interstitial C near the interface of Al2O3 on 4H-SiC(0001) (5.4 Å into the 4H-SiC from interface 2, the C face, (000-1), of 4H-SiC against Al2O3, bonded to 1 C + 2 Si at charge +2, bonded to 4 Si at charge -2) was studied in r2SCAN (remark: one site in one model; the defect moves or rebonds away from this site; its depth differs with its charge; the same calculation in HSE06 missed its lab check), where its effective correlation energy U for defect charge q = -1 equals 0.06 eV.